DFT results

Q: What does PET-OMat-S (machine-learned potential) give for the (11-20) La<sub>2</sub>PdNiSb<sub>2</sub> surface in P-6m2 (thickness t = 9.0 Å)?
A: The surface energy is 0.95 J/m².

Task: estimate the LDA result for tin on the gallium site (Sn<sub>Ga</sub>) in MAX-phase Nb<sub>2</sub>GaC (1 in every 8 substituted) (remark: doubtful: it includes the strain energy of another functional's geometry).
Answer: substitution energy 0.31 eV

Task: estimate the LDA result for the (100) Al<sub>3</sub>PAs<sub>2</sub> surface in I-4m2 (thickness t = 6.0 Å).
Answer: ionization potential 5.60 eV

Task: estimate the MACE-MPA-0 (machine-learned potential) result for arsenic on the carbon site (As<sub>C</sub>) (site 1 of 4) in ordered Sn<sub>0.25</sub>Si<sub>1.25</sub>Ge<sub>0.5</sub>C in Pmm2 (1 in every 16 substituted) (remark: doubtful: it relaxed to a cell whose proportions differ from the given one's by over 8%).
Answer: substitution energy 0.82 eV

Q: What does HSE06 give for ordered Sr<sub>1.5</sub>Ca<sub>0.5</sub>Zn in P4/mmm?
A: The computed band gap is 0.00 eV.

Q: What does HSE06 give for chlorine on the iodine site (Cl<sub>I</sub>) in ordered Mg<sub>0.5</sub>Hg<sub>0.5</sub>I in P6<sub>3</sub>/mmc (6.25% Cl-doped)?
A: The lattice constant a is 4.134 Å and the mean distance from the doped site to its 3 nearest neighbours is 2.596 Å.

Q: What does r2SCAN+D3(BJ) give for AlB2-type YB<sub>2</sub>?
A: The density of states within about 0.2 eV of the Fermi level is 0.286 states/eV per atom and the mean Fermi velocity is 6.497 10⁵ m/s.

Task: estimate the r2SCAN+D4 result for a neutral tellurium vacancy defect (v<sub>Te</sub>) (site 2 of 8) in ordered Cd<sub>0.375</sub>Zn<sub>0.625</sub>Te in R3m (48-atom supercell, elemental reference states) (remark: doubtful: it includes the strain energy of another functional's geometry).
Answer: defect formation energy 3.20 eV